short-circuited TiN(111)/Pca2_1-Hf₀.₅Zr₀.₅O₂(001)/TiN(111) heterostructure with each electrode terminated by its Ti plane, 8 cation planes thick, ordered alloy, rock-salt TiN strained to fit the film, abrupt single-domain model, polarization counted from cubic fluorite, with 1/2 O added for each outermost cation at its top interface by PBEsol with a finer k-mesh on r2SCAN+rVV10 geometries (remark: not checked against measurements) => energy difference between polarization states (up minus down) 0.17 J/m^2
shorted capacitor of polar (Pca21) Hf0.5Zr0.5O2 (001) on W(110) and under Mo(110), 8 cation planes thick, ordered alloy, bcc W and bcc Mo strained to fit the film, abrupt single-domain model, polarization counted from cubic fluorite by RPBE on r2SCAN+rVV10 geometries (remark: not checked against measurements) => energy difference between polarization states (up minus down) 0.20 J/m^2